Computed values

Q: What does GGA-PBEsol give for a neutral native niobium interstitial in SrNbIr₂Al (I4̄m2) (25-atom cell, from the pure elements)?
A: The formation energy is 2.0 eV.

Q: What does GGA-PBEsol give for a neutral mercury antisite on the rhodium site in RhHg₂ (P4/mmm) (24-atom cell, Rh-rich)?
A: The formation energy is 0.8 eV.

Q: What does HSE give for a neutral sulfur-site vacancy (site 1 of 5) in ordered Cd₀.₅Zn₀.₅S₀.₆₂₅Te₀.₃₇₅ (P3m1) (48-atom cell, from the pure elements)?
A: The formation energy is 3.2 eV.

Task: estimate the DFT-LDA result for a neutral arsenic-site vacancy in ordered Ga₀.₂₅Al₀.₇₅P₀.₅As₀.₅ (Amm2) (32-atom cell, from the pure elements) (remark: doubtful: it includes the strain energy of another functional's geometry).
Answer: formation energy 3.9 eV

Q: What does r²SCAN give for a neutral Ga vacancy (site 2 of 3) in InGa5Al2N8 (C222) (32-atom cell, from the pure elements)?
A: The formation energy is 7.3 eV.

Q: What does HSE give for a neutral germanium-site vacancy (site 2 of 8) in ordered Ge₀.₈Si₀.₂ (Cm) (50-atom cell, Ge-rich) (remark: doubtful: it includes the strain energy of another functional's geometry)?
A: The formation energy is 3.5 eV.

Task: estimate the DFT-LDA result for a neutral interstitial argon atom in ordered LiBa₀.₅Ca₀.₅P (P3̄m1) (54-atom cell, from the pure elements) (remark: doubtful: it includes the strain energy of another functional's geometry).
Answer: formation energy 2.1 eV

Q: What does GGA-PBEsol give for a neutral interstitial neon atom in ordered Ba₀.₇₅Ca₀.₂₅ (P4/mmm) (32-atom cell, Ca-rich)?
A: The formation energy is 1.1 eV.

Task: estimate the SevenNet-0 (machine-learned potential) result for a neutral tellurium antisite on the sulfur site (site 2 of 2) in ordered ZnS₀.₇₅Te₀.₂₅ (P4̄m2) (32-atom cell, from the pure elements).
Answer: formation energy 1.1 eV

Task: estimate the r2SCAN+SOC result for a neutral zirconium-site vacancy (11-fold site) in Zr₆VSb₂ (P31m) (27-atom cell, from the pure elements) (remark: doubtful: it includes the strain energy of another functional's geometry).
Answer: formation energy 2.8 eV

Task: estimate the mBEEF result for a neutral lanthanum-site vacancy (site 4 of 5) in MgLa₁₄Bi (P4/mmm) (32-atom cell, from the pure elements) (remark: doubtful: it includes the strain energy of another functional's geometry).
Answer: formation energy 1.5 eV

Q: What does rVV10 give for a neutral tin-site vacancy in SnPt₃S₄Se₄ (P3m1) (48-atom cell, from the pure elements)?
A: The formation energy is 4.3 eV.